Simulation summary

With DFT-HSE06, we obtain for a near-interface V_O at the cation-terminated In₀.₅Ga₀.₅As(001)/Al₂O₃ interface (0.8 Å into the amorphous Al2O3 from interface 2, the lower cation-terminated (001) face of In0.5Ga0.5As against Al2O3, at a site bonded to 1 Al + 1 Ga + 1 In) (remark: one site in one model; one charge is only metastable; includes a wider rearrangement of the stack; this method missed its lab check) a (0/-1) charge transition level above the VBM of amorphous Al₂O₃ of 2.95 eV, a conduction band minimum of amorphous Al₂O₃ minus the (0/-1) charge transition level of 2.49 eV, an ε(0/-2) − E_VBM, In₀.₅Ga₀.₅As of 0.99 eV, a trap level (0/-2) below EC of In₀.₅Ga₀.₅As of -0.47 eV, a (0/-2) charge transition level above the VBM of amorphous Al₂O₃ of 2.95 eV and a conduction band minimum of amorphous Al₂O₃ minus the (0/-2) charge transition level of 2.49 eV. Calculations on the reaction CH₃CH₂C(C)O* + O* → CH₃CHC(C)O* + OH* on the Mo(321) surface with RPBE//rev-vdW-DF2 (remark: not checked against measurements) yield a reaction energy for separately adsorbed reactants and products of 0.70 eV. With r²SCAN on r²SCAN+rVV10 geometries, we obtain for intact adsorbed aniline on pristine MgO(100) (coverage 0.71 × 10¹⁴ cm⁻²) an E_vac(with adsorbate) − E_vac(without adsorbate) of -0.36 eV. With ωB97X-D3(BJ), we obtain for the gas-phase silylation CuCl + SiHCl3 → Cu(SiCl3) + HCl a change in entropy from reactants to products at 298 K and 1 bar of -4.0 J/(mol K) and a ΔZPE of reaction of -6.1 kJ/mol. With PBEsol on HSE06 geometries, we obtain for a vacant Si site in zircon-type hafnium silicate (charge +1, spin 3/2, about Cs symmetry, nucleus: Si with 5 O at 1.65 to 1.78 Å, part of the defect, 3.28 Å from the atom with the most spin) (remark: this charge is never the stable one; a lower, rearranged state exists; the state is in doubt; the ground state is unsure; the isotropic part lacks core polarization) an A_iso(²⁹Si) of 8.41 MHz and a silicon-29 dipolar hyperfine coupling constant (A∥ − A_iso)/2 of -0.22 MHz. Calculations on the gas-phase dissociative electron attachment e⁻ + Te(SiMe3)Cl → TeCl + SiMe3⁻ with CCSD(T)//ωB97X-D3(BJ) (remark: not checked against measurements) yield a thermochemical threshold at 0 K of 1.93 eV. With DFT-r2SCAN, we obtain for the tetragonal polymorph of ZrO₂ (P42/nmc) with titanium replacing 12.5% of the host cations (film constrained in plane to the (111) net of the polar phase, biaxially strained by 0%, own lowest-energy orientation, alloy modeled by one Zr₂₈Ti₄O₆₄ SQS) (remark: not checked against measurements; the tetragonal cell is distorted, and is tetragonal only on average) a shortest pseudocubic lattice parameter of 5.054 Å, an intermediate edge length of the pseudocubic cell of 5.069 Å and a length of the longest pseudocubic cell edge of 5.289 Å. Calculations on an O atom (neighbours Ga at 1.82 Å (which has 5 O), Zn at 1.91 Å (4 O), Zn at 2.07 Å (5 O)) in amorphous In-Ga-Zn oxide (In:Ga:Zn = 1:3:2) (defect-free, quenched sample 4, 1 eV broadening, energy scale calibrated to ZnO's measured peak) with r²SCAN with a full core hole (remark: such values missed their lab check; a learned potential made the glass) yield a X-ray absorption onset E_onset at the O K edge (0.25 Mb criterion) of 532.13 eV, a center of gravity of the O K-edge absorption from 528 to 548 eV of 538.65 eV, an O K-edge XANES peak energy (peak 1 of 4) of 534.5 eV, an O K-edge absorption peak energy (2nd of 4 peaks) of 537.0 eV, a hν at O K-edge XAS peak 3 of 4 of 539.4 eV and a 4th peak energy in O K-XANES (of 4 peaks) of 546.7 eV. Calculations on a Ga atom (bonded to 5 O; 3.36 Å from the defect) at an O vacancy (charge +2; the missing O was bonded to 1 In, 1 Ga and 2 Zn; nearest metals Zn at 2.1 Å, Zn at 2.3 Å, In at 2.5 Å, Zn at 3.0 Å and Ga at 3.1 Å) in amorphous InGaZnO4 (cooled at 3 K/ps) with DFT-r2SCAN (remark: such values missed their lab check; a learned potential made the glass; includes a lasting rearrangement of the glass) yield a nuclear quadrupole coupling constant C_Q of ⁷¹Ga of -6.2 MHz and an EFG tensor asymmetry of 0.64. With DFT-PBEsol, we obtain for Ge on P's site in zinc-blende BP in F-43m (charge -1) a d(Ge–B) for the 4 closest B atoms of 2.05 Å and a spring constant along the Ge–B axis for each of the 4 nearest B atoms of 9.9 eV/Å². Calculations on a C atom (in C11H24N3Zr; bonded to H, 2 C and Zr; one of 5 alike) of reacted ZrCp(NMe2)3 (turned into C11H24N3Zr (with H from the slab, on O)) on Si(100)-(2×1), with one OH and one H on each dimer, and every OH on the same side of the row (coverage 0.85 per nm²) with HSE06 ΔSCF on r²SCAN+rVV10 geometries (remark: not checked against measurements; other products may be lower) yield a core-level C 1s binding-energy shift (relative to C bonded to H, 2 C and Zr in gaseous ZrCp(NMe2)3) of -0.35 eV. With r²SCAN+rVV10, we obtain for the reaction SiHCl3(g) → SiCl3* + H* (dissociative adsorption) at neighbouring atoms of two dimers in one row (bare Ge and bare Ge) on clean Si(001)-(2×1) surface (lateral cell area of 2.36 nm²) (remark: not checked against measurements) an adsorption energy before reaction (negative if bound) of -0.43 eV.